According to r2SCAN ΔSCF on r2SCAN+rVV10 geometries, a Cl atom (in Cl3Ti; bonded to Ti, and to Hf of the surface; one of 2 alike) of the adsorbed product of the step O-H* + TiCl4 → O-TiCl3* + HCl on (1̄11)-oriented monoclinic HfO₂ after surface hydroxylation (2.3 × 10¹⁴ terminal and 2.3 × 10¹⁴ bridging OH groups/cm²) (0.76 nm⁻² coverage) (remark: its lab check passed, but had no case like this; the product may have lower forms) has a Cl 2p3/2 binding energy (referenced to the vacuum level of the adsorbate-free surface, calibrated to one measured line) of 203.93 eV.
According to DFT-PBEsol, the band of the antisymmetric Si-Cl stretch of Cl bonded to Si (one mode per cell) at the reacting site after the step O-H* + SiHCl3 → O-SiHCl2* + HCl on SiO₂ (amorphous, surface OH: 4.1 nm⁻²) (computational cell 1.5 nm² in area) (remark: not checked against measurements; one small patch, and a learned potential made the glass; the product may have lower forms) has an infrared band strength per cell for out-of-plane polarisation of 29 km/mol.